Simulation summary

compound	symmetry	functional	mass per unit volume [g/cm3]	mean nearest-neighbour distance [Å]	lattice constant a [Å]	unit-cell edge length b [Å]	unit cell dimension c [Å]	average first-shell bond length around the O site [Å]	expt.
NaBO2	Amm2	DFT-PBE	2.372	1.606	2.542	3.434	10.55	1.425	NaBO2 (R-3c): density 2464 kg/m³ (298 K)